Calculated properties

At the r2SCAN level, V8GaC4 [C2/m] shows a ρ(300 K) of 101 μΩ-cm.

At the r2SCAN level, IrCuAl2 [Fm-3m] shows a ρ(300 K) of 11 μΩ-cm.

According to r2SCAN, Mg3Pt12Sb [P4/mmm] has a ρ(300 K) of 33 μΩ-cm.

According to r2SCAN, Hf4GaN2 [Cmcm] has a ρ(300 K) of 38 μΩ-cm.